We ran hybrid DFT (HSE06) on N substituting for O (site 2 of 3) in LiLa2MoO6 (space group P21/c) (1 in 24) (remark: doubtful: the cell may not be fully relaxed) and found that its mean distance from the doped site to its 2 nearest neighbours is 2.013 Å. When Br substituting for O (next to 1 W) in wolframite-type MgWO4 (space group P2/c) (1 in 16) is calculated with DFT (r2SCAN), the substitution energy is 5.10 eV. When AlPdPt (space group Pnma) is calculated with AM05, the density of states within about 0.4 eV of the Fermi level is 0.343 states/eV per atom. We ran hybrid DFT (HSE06) on ordered Ga$_{0.75}$Al$_{0.25}$As$_{0.75}$Sb$_{0.25}$ (space group R3m) and found that its calculated widest gap near the Fermi level is 0.696 eV and its calculated gap between filled and empty levels is 0.696 eV. When Ag$_6$LiZn$_7$ (space group Amm2) is calculated with DFT (PBEsol) (remark: doubtful: it relaxed to a cell whose proportions differ from the given one's by over 8%), the energy of formation is -0.10 eV/atom. We ran r2SCAN+rVV10 on Co at the Pd position (site 1 of 4) in Al$_9$Pd$_{13}$ (space group P$\bar{3}$m1) (1 in every 26 substituted) and found that its density of states within about 0.4 eV of the Fermi level is 0.292 states/eV per atom, its spin polarisation near the Fermi level is -1.94 %, its net spin moment of the cell is 2.043 μB and its largest spin moment on one atom is 2.019 μB. We ran DFT (PBEsol) on LaO$_4$Y(010) (space group Cm) (d$_{slab}$ = 5.9 Å) and found that its electron affinity is 1.34 eV. We ran HSE06+D3(BJ) on Se at the I position (site 1 of 2) in I$_2$O$_{15}$S$_4$ (space group P1) (16.7% Se-doped) (remark: doubtful) and found that its calculated widest gap near the Fermi level is 2.163 eV. When Mg$_2$O$_4$Zr (space group Fd$\bar{3}$m) is calculated with hybrid DFT (HSE06), the calculated widest gap near the Fermi level is 6.185 eV and the calculated gap between filled and empty levels is 6.185 eV. We ran DFT (LDA) on Ge2SSe (space group Pmc21) and found that its volume is 20.1 Å³/atom. We ran hybrid DFT (HSE06) on Cu$_2$GaMn(110) (space group Fm$\bar{3}$m) (d$_{slab}$ = 8.3 Å) and found that its work function is 4.44 eV. When FeGeTa(11$\bar{2}$0) (space group P6$_3$mc) (d$_{slab}$ = 8.1 Å) is calculated with hybrid DFT (HSE06), the net moment is 0.83 μB/atom.